NbP2 in C2/m (+1% biaxial strain in the (001) plane) was studied in HSE06, where its V/N equals 16.0 Å³ per atom.
InAl$_{2}$NAs$_{2}$ in Imm2, no. 44 was studied in PET-MAD-S 1.6 (machine-learned potential), where its V/N equals 19.7 Å³ per atom.